Computed values

formula; system; functional; remark; result
non-crystalline HfO2 with 6.7 surface OH groups per square nanometer; reaction Si2H6 → SiH3* + SiH3*, cell footprint 1.19 nm², gas pressure set to 10 Pa; transition-state theory on optB88-vdW//r2SCAN+rVV10; "r2SCAN+rVV10 missed its lab check on sticking probabilities; one patch of a glass that a learned potential made; other bonds change too; with estimated vibrations"; log10 of the first-order rate constant for reaction of the adsorbed species, in s⁻¹, at 250 °C 2.3
clean W(110) surface; "reaction Al(iBu)3 → C12H26Al* + H* (by C-H scission; Al(iBu)3 = triisobutylaluminium) at a full inhibitor layer of butanethiol (bound by BuSH → C4H9S* + ½ H2; 6.1 per nm²), cell footprint 1.48 nm², gas pressure set to 10 Pa"; transition-state theory on rev-vdW-DF2//r2SCAN+rVV10; "not checked against measurements; from a constrained structure, not a true saddle; with estimated vibrations"; "Ea(from adsorbed state, 250 °C) in the Arrhenius rate law 5.05 eV; log10 of the first-order rate constant for reaction of the adsorbed species, in s⁻¹, at 250 °C -36.9; log10 γ (γ = reaction probability per collision) at 250 °C -52.7"
clean Cu(111) surface; "reaction RuO4 → RuO3* + O* at a full inhibitor layer of 1-octanethiol (bound by OctSH → C8H17S* + ½ H2; 6.1 per nm²), slab cell with a surface area of 1.48 nm²"; rev-vdW-DF2//r2SCAN+rVV10; "not checked against measurements; from a constrained structure, not a true saddle; the top may be a constrained point on the way into the layer"; "saddle-point energy relative to the isolated reactants 1.70 eV; inhibitor-induced shift in transition-state energy (inhibited minus uninhibited surface, each at its best site) 3.50 eV"
non-crystalline Al2O3 with 7.2 surface OH groups per square nanometer; "reaction O-H* + MoO2Cl2 → O-MoO2Cl* + HCl at a full inhibitor layer of (dimethylamino)dimethyl(3,3,3-trifluoropropyl)silane (bound by SiMe2(C2H4CF3)(NMe2) + H* → SiC5H10F3* + C2H7N; 1.8 per nm²), less one molecule per cell,, cell footprint 1.11 nm², gas pressure set to 10 Pa"; transition-state theory on rev-vdW-DF2//r2SCAN+rVV10; "not checked against measurements; one patch of a glass that a learned potential made; the slab has a lower form; with estimated vibrations"; "Ea(from adsorbed state, 400 °C) in the Arrhenius rate law 0.80 eV; log10 of the first-order rate constant for reaction of the adsorbed species, in s⁻¹, at 400 °C 7.2; log10 of the backward rate constant (s⁻¹) at 400 °C 11.0; log10 γ (γ = reaction probability per collision) at 400 °C -0.7"
OH-covered wurtzite CoO(0001) (5.7 bridging OH/nm²) as a model for the native oxide on Co; "reaction [C6H6N]* + Ru(EtCp)2 → EtCp* + [C6H6N]Ru(EtCp) (Ru(EtCp)2 = bis(ethylcyclopentadienyl)ruthenium) at a full inhibitor layer of aniline (bound by aniline + OH* → C6H6N* + H2O; 3.6 per nm²), less one molecule per cell,, slab cell with a surface area of 1.40 nm²"; HSE06-D3(BJ)//r2SCAN+rVV10; not checked against measurements; reaction energy between isolated reactants and isolated products 2.96 eV
non-crystalline SiO2 with 4.1 surface OH groups per square nanometer; reaction AlHMe2 → AlC2H6* + H* (AlHMe2 = hydridodimethylaluminium), cell footprint 1.45 nm², gas pressure set to 10 Pa; transition-state theory on ωB97M-V//r2SCAN+rVV10; "r2SCAN+rVV10 missed its lab check on sticking probabilities; one patch of a glass that a learned potential made; the slab has a lower form; with estimated vibrations"; "lg(r_net / s⁻¹) per site, competing pathways excluded, T = 150 °C -0.2; lg(r_net / s⁻¹) per site, competing pathways excluded, T = 250 °C -0.1; lg(r_net / s⁻¹) per site, competing pathways excluded, T = 350 °C -0.3; lg(r_net / s⁻¹) per site, competing pathways excluded, T = 450 °C -0.5"
clean Ru(0001) surface; "H2O adsorbed on a full inhibitor layer of pivalic acid (bound by tBuCOOH → C5H9O2* + ½ H2; 3.8 per nm²), slab cell with a surface area of 1.57 nm²"; optB88-vdW//r2SCAN+rVV10; r2SCAN+rVV10 missed its lab check on layers' densities and losses; non-dissociative adsorption energy (negative if bound) -0.94 eV
TiN(100) (clean surface); "reaction Hf(MeCp)2Me2 → C14H19Hf* + H* (by C-H scission, on the surface's metal atoms; Hf(MeCp)2Me2 = dimethylbis(methylcyclopentadienyl)hafnium), cell footprint 1.78 nm², gas pressure set to 10 Pa"; transition-state theory on optB88-vdW//r2SCAN+rVV10; r2SCAN+rVV10 missed its lab check on sticking probabilities; "Ea(from adsorbed state, 250 °C) in the Arrhenius rate law 1.36 eV; log10 of the first-order rate constant for reaction of the adsorbed species, in s⁻¹, at 250 °C -0.8; log10 γ (γ = reaction probability per collision) at 250 °C -8.2"
Si(100)-(2×1), with one Cl on each dimer atom; "reaction Hf(NEtMe)4 → Hf(NEtMe)3* + NEtMe* (opening one of the surface's Si-Si bonds; Hf(NEtMe)4 = tetrakis(ethylmethylamido)hafnium), 1.18 nm² cell"; optB88-vdW//r2SCAN+rVV10; "r2SCAN+rVV10 missed its lab check on barriers; a higher saddle may lie on the way; a lower path may exist; crowded by its periodic images"; saddle-point energy relative to the isolated reactants 2.10 eV
clean (001) surface of C54-TiSi2; "reaction C5H7O2* + H2O → Hacac + OH* at a full inhibitor layer of acetylacetone (enol) (bound by Hacac → C5H7O2* + H*; 2.6 per nm²), cell footprint 1.57 nm², gas pressure set to 10 Pa"; transition-state theory on rev-vdW-DF2//r2SCAN+rVV10; "r2SCAN+rVV10 missed its lab check on layers' densities and losses; a structure isn't fully relaxed; includes a rearrangement of the surface; the slab has a lower form"; "lg(r_net / s⁻¹) per site, competing pathways excluded, T = 150 °C -8.6; lg(r_net / s⁻¹) per site, competing pathways excluded, T = 250 °C -5.7; lg(r_net / s⁻¹) per site, competing pathways excluded, T = 350 °C -3.7; lg(r_net / s⁻¹) per site, competing pathways excluded, T = 450 °C -2.3"
non-crystalline Ta2O5 with 4.7 surface OH groups per square nanometer; reaction O-H* + Ru(cymene)(chd) → O-Ru(cymene)(chd·H)* (Ru(cymene)(chd) = (1,3-cyclohexadiene)(p-cymene)ruthenium), cell footprint 1.27 nm², gas pressure set to 10 Pa; transition-state theory on rev-vdW-DF2//r2SCAN+rVV10; "this method missed its lab check on sticking probabilities; a lower path may exist; one patch of a glass that a learned potential made; other bonds change too; the product can fall back, so it assumes a further step that takes 1 s; the slab has a lower form"; "lg(r_net / s⁻¹) per site, competing pathways excluded, T = 150 °C -8.4; lg(r_net / s⁻¹) per site, competing pathways excluded, T = 250 °C -10.0; lg(r_net / s⁻¹) per site, competing pathways excluded, T = 350 °C -11.1; lg(r_net / s⁻¹) per site, competing pathways excluded, T = 450 °C -11.9"